First-principles data

Calculations on Mn diffusion within the Σ5 symmetric tilt grain boundary with (310) boundary plane and [001] tilt axis in fcc Rh with PBEsol (remark: the same calculation in r2SCAN missed its lab check) yield a ΔE for moving the solute from its most stable bulk Rh site to the segregation site (negative = downhill) of 0.07 eV.